{"formula": "SiO₂(101) (α-cristobalite) with a surface hydroxyl density of 4.9 nm⁻² in the form of single silanols", "case": "etch step (*O)SiF3 + HF(g) + HF(g) → *OH + HF(g) + SiF4(g) (HF breaking the last Si-O back bond, with a second HF as the proton's relay; once the site has reacted with 2 HF), in-plane supercell area: 1.63 nm2", "xc": "ωB97M-V//r²SCAN+rVV10 with a CCSD(T) cluster correction", "remark": "not checked against measurements", "co-adsorption energy of both molecules before reaction (negative if bound) [eV]": -1.13, "reaction energy (from the separated reactants to the separated products) [eV]": -0.07, "reaction energy (from the separated reactants to the adsorbed products, before desorption) [eV]": -0.86, "desorption energy of both gaseous products [eV]": 0.79}
{"formula": "β-Si₃N₄(0001) surface with 6.0 NH₂ groups and 6.0 NH groups per nm²", "case": "etch step (*N)2(*NH)Si(OH) + HF(g) + H2O(g) → (*N)2SiF(OH)···*NH2 + H2O(g) (HF adding across the Si-N back bond (to *NH), with H2O as the proton's relay), lateral cell size: 1.50 nm²", "xc": "HSE06-D3(BJ)//r²SCAN+rVV10", "remark": "not checked against measurements; a proton is already shared or passed in the adsorbed state", "co-adsorption energy of both molecules before reaction (negative if bound) [eV]": -1.23}